Computed values

1. low-density a-InGaZnO$_{4}$ model with ρ = 4.75 g·cm⁻³, O atom (neighbours Ga at 1.88 Å (which has 4 O), Ga at 1.95 Å (4 O), Ga at 2.02 Å (4 O); 1.68 Å from the defect) at an O vacancy (charge +2; the missing O was bonded to 1 In and 2 Ga; nearest metals Ga at 1.9 Å, Ga at 2.0 Å, In at 2.4 Å, Ga at 3.3 Å and Ga at 3.5 Å), 1 eV line broadening, absolute energy scale set by the measured peak of ZnO: LAK with a full core hole on r2SCAN geometries (remark: such values missed their lab check; a learned potential made the glass) O K-edge XANES onset energy at σ = 0.25 Mb 532.17 eV, O K-edge XAS intensity-weighted average energy (IWAE, 528–548 eV) 538.67 eV, O K-edge XANES peak energy (peak 1 of 2) 534.8 eV, O K-edge NEXAFS peak energy (2nd peak out of 2) 542.4 eV
2. amorphous oxide of In and Ga in the atomic ratio 3:1, O atom (neighbours Ga at 1.79 Å (which has 4 O), In at 2.08 Å (5 O), In at 2.12 Å (6 O)), pristine, quenched model 2, 1 eV broadening, energies calibrated against the measured ZnO peak: LAK with a full core hole on r2SCAN geometries (remark: such values missed their lab check; a learned potential made the glass) O K-edge XANES onset energy at σ = 0.25 Mb 532.03 eV, O K-edge XAS intensity-weighted average energy (IWAE, 528–548 eV) 538.57 eV, O K-edge XANES peak energy (peak 1 of 4) 533.9 eV, O K-edge NEXAFS peak energy (2nd peak out of 4) 536.5 eV, O K-edge XANES peak position (peak 3 of 4) 540.3 eV, O K-edge XAS peak position (4th of 4 peaks) 543.4 eV